DFT results

r2SCAN with HSE06 band edges gives vanadium substituting for Y in A-type Y2O3 (space group P-3m1) a unpaired electrons (charge +2) of 0.00, a unpaired electrons (charge +1) of 1, a unpaired electrons (charge 0) of 2 and a unpaired electrons (charge -1) of 3.

r2SCAN with HSE06 band edges predicts that interstitial Co in CoSbS3 (space group Pnma) (remark: further charges may be stable) has a unpaired electrons (charge +1) of 2.

r2SCAN with HSE06 band edges gives interstitial As in quartz-type BAsO4 (space group P3121) (remark: further charges may be stable) a unpaired electrons (charge +3) of 0.00, a unpaired electrons (charge +2) of 1, a unpaired electrons (charge +1) of 0.00 and a unpaired electrons (charge -1) of 0.00.

r2SCAN+rVV10 with HSE06 band edges gives O on Te's site in BiSiTe3 (space group R-3) a unpaired electrons (charge 0) of 0.00 and a unpaired electrons (charge -1) of 1.

r2SCAN+rVV10 with HSE06 band edges predicts that a Th interstitial (Th_i) in ThNI (space group P4/nmm) has a unpaired electrons (charge +4) of 0.00, a unpaired electrons (charge +3) of 1, a unpaired electrons (charge +2) of 2, a unpaired electrons (charge +1) of 1, a unpaired electrons (charge 0) of 0.00 and a unpaired electrons (charge -1) of 1.

r2SCAN with HSE06 band edges predicts that a La monovacancy (VLa) in LaAlO3 (space group Cmcm) (on the 4a site, fractional coordinates 0, 0, 0) has a unpaired electrons (charge -2) of 1 and a unpaired electrons (charge -3) of 0.00.

r2SCAN with HSE06 band edges predicts that a Ca monovacancy (VCa) in diopside (CaMgSi2O6) (space group C2/c) has a unpaired electrons (charge -1) of 1 and a unpaired electrons (charge -2) of 0.00.

r2SCAN with HSE06 band edges predicts that N on O's site in BaZnO2 (space group P3121) has a unpaired electrons (charge +3) of 2, a unpaired electrons (charge +1) of 2, a unpaired electrons (charge 0) of 1 and a unpaired electrons (charge -1) of 0.00.

r2SCAN+rVV10 with HSE06 band edges predicts that S vacancy in Zn4(P2S6)3 (space group C2/m) (site 4i at 0.4 0 0.12) (remark: further charges may be stable; From another starting structure this defect rearranged the whole cell, so a lower form exists, its energies are upper limits, and its levels may be wrong) has a unpaired electrons (charge 0) of 0.00, a unpaired electrons (charge -1) of 1 and a unpaired electrons (charge -2) of 0.00.

r2SCAN with HSE06 band edges gives a Hf interstitial (Hf_i) in Sr2Hf3O8 (space group C2/m) a unpaired electrons (charge +4) of 0.00, a unpaired electrons (charge +3) of 1, a unpaired electrons (charge +2) of 0.00, a unpaired electrons (charge +1) of 1, a unpaired electrons (charge 0) of 0.00 and a unpaired electrons (charge -1) of 1.

r2SCAN with HSE06 band edges gives Fe substituting for Cd (FeCd) in BiCdS2Br (space group C2/m) (on the 2a site, fractional coordinates 0, 0, 0) a unpaired electrons (charge +4) of 4, a unpaired electrons (charge +1) of 5, a unpaired electrons (charge 0) of 4 and a unpaired electrons (charge -1) of 3.

r2SCAN+rVV10 with HSE06 band edges gives N substituting for S (NS) in Tl3SbS3 (space group R3m) (remark: further charges may be stable) a unpaired electrons (charge +2) of 1, a unpaired electrons (charge +1) of 0.00 and a unpaired electrons (charge -1) of 0.00.

r2SCAN+rVV10 with HSE06 band edges gives a S monovacancy (VS) in 2H-WS2 (space group P63/mmc) a unpaired electrons (charge 0) of 0.00 and a unpaired electrons (charge -1) of 1.

r2SCAN with HSE06 band edges gives a Hf monovacancy (VHf) in Y2Hf2O5Se2 (space group I4/mmm) (remark: further charges may be stable) a unpaired electrons (charge -3) of 1 and a unpaired electrons (charge -4) of 0.00.

r2SCAN with HSE06 band edges gives V on Hf's site in Ca2HfO4 (space group Pbam) a unpaired electrons (charge +1) of 0.00, a unpaired electrons (charge 0) of 1, a unpaired electrons (charge -1) of 2 and a unpaired electrons (charge -2) of 3.

r2SCAN with HSE06 band edges gives a Ge monovacancy (VGe) in AlGeP (space group P3m1) (1c site (2/3, 1/3, 0.65)) (remark: further charges may be stable) a unpaired electrons (charge 0) of 0.00, a unpaired electrons (charge -1) of 1 and a unpaired electrons (charge -2) of 0.00.

r2SCAN with HSE06 band edges gives N substituting for O (NO) in ordered Hg0.5Cd0.5O (space group C2/m) (remark: The perfect crystal gains by a distortion that a defect or a carrier set off in another calculation, so it is probably unstable at 0 K, and these numbers are for the undistorted form) a unpaired electrons (charge +1) of 2, a unpaired electrons (charge 0) of 1 and a unpaired electrons (charge -1) of 0.00.

r2SCAN with HSE06 band edges predicts that an interstitial Ta atom (Ta_i) in β-Si3N4 has a unpaired electrons (charge +4) of 1, a unpaired electrons (charge +3) of 2, a unpaired electrons (charge +2) of 3, a unpaired electrons (charge +1) of 2, a unpaired electrons (charge 0) of 1 and a unpaired electrons (charge -1) of 0.00.

r2SCAN with HSE06 band edges gives Li substituting for Ca (LiCa) in CaB4S7 (space group Pmn21) (remark: further charges may be stable) a unpaired electrons (charge 0) of 1 and a unpaired electrons (charge -1) of 0.00.

r2SCAN with HSE06 band edges predicts that Cl substituting for O (ClO) in CaIrO3-type MgGeO3 (on the 8f position with (x, y, z) = (0, 0.37, 0.56)) (remark: further charges may be stable) has a unpaired electrons (charge +1) of 0.00 and a unpaired electrons (charge 0) of 1.

r2SCAN with HSE06 band edges predicts that a B monovacancy (VB) in YBS3O12 (space group C2/c) (remark: further charges may be stable) has a unpaired electrons (charge +2) of 1, a unpaired electrons (charge +1) of 0.00, a unpaired electrons (charge -1) of 0.00, a unpaired electrons (charge -2) of 1 and a unpaired electrons (charge -3) of 0.00.

r2SCAN+rVV10 with HSE06 band edges predicts that an Y monovacancy (VY) in YAuS2 (space group R-3m) (remark: further charges may be stable) has a unpaired electrons (charge +1) of 0.00, a unpaired electrons (charge -2) of 1 and a unpaired electrons (charge -3) of 0.00.

r2SCAN with HSE06 band edges gives N substituting for O (NO) in beta-MgSO4 (direct coordinates 0.35 0.25 0.46, Wyckoff symbol 4c) a unpaired electrons (charge +1) of 2, a unpaired electrons (charge 0) of 1 and a unpaired electrons (charge -1) of 0.00.

r2SCAN with HSE06 band edges gives a Cu antisite on the Al site (CuAl) in 2H-CuAlO2 (space group P63/mmc) (remark: further charges may be stable) a unpaired electrons (charge 0) of 2, a unpaired electrons (charge -1) of 1 and a unpaired electrons (charge -2) of 0.00.